Within r2SCAN meta-GGA, Nb (space group Im-3m) (+1.5% uniaxial strain along [001], other dimensions held) is found to have a resistivity–mean free path product in the basal plane of 3.999 10⁻¹⁶ Ω m², a ρλ figure of merit for c-axis transport of 4.051 10⁻¹⁶ Ω m², a strain energy per atom of 3.408 meV/atom and a σ (uniaxial, tension positive) of 3.604 GPa.
Within r2SCAN meta-GGA, Y2RuSi (space group P4/mmm, No. 123) is found to have a resistivity–mean free path product in the basal plane of 17.17 10⁻¹⁶ Ω m² and a ρλ figure of merit for c-axis transport of 11.20 10⁻¹⁶ Ω m².
Within DFT (PBEsol), Ga2C (space group P-3m1, No. 164) is found to have a resistivity–mean free path product in the basal plane of 15.06 10⁻¹⁶ Ω m² and a ρλ figure of merit for c-axis transport of 12.23 10⁻¹⁶ Ω m².
AlHfZn (space group I4mm, No. 107) (cell parameters taken from MgHfZn) was studied in r2SCAN+rVV10, where its resistivity–mean free path product in the basal plane equals 11.39 10⁻¹⁶ Ω m² and its ρλ figure of merit for c-axis transport equals 14.27 10⁻¹⁶ Ω m².